1. Sr₂MgAl₃ (space group Cm): DFT (PBEsol) transverse speed of sound in a polycrystal 3.004 km/s, elastic Debye temperature 334.2 K
2. CdIn₂GeSbAs₃ (space group Cm): DFT (PBEsol) transverse speed of sound in a polycrystal 2.106 km/s, elastic Debye temperature 230.6 K
3. FrCsAgGaF₆ (space group F-43m): DFT (PBEsol) transverse speed of sound in a polycrystal 1.351 km/s, elastic Debye temperature 176.8 K
4. CdMg2S2O (space group Cm): MACE-MPA-0 (machine-learned potential) transverse speed of sound in a polycrystal 2.430 km/s, elastic Debye temperature 299.8 K